{"formula": "Cl4 Cu1 Ga1", "sg": "No. 2", "xc": "SevenNet-0+D3(BJ) (machine-learned potential)", "minimum optical phonon frequency ω_min at the Γ point (imaginary modes negative) [cm⁻¹]": 34.64}
{"formula": "Bi1 Na1 O6 Ti2", "sg": "No. 146", "case": "+1.2% biaxial strain in the (0001) plane", "xc": "DFT (LDA)", "remark": "doubtful", "hole effective mass mh* harmonically averaged over directions [m_e]": 4.636}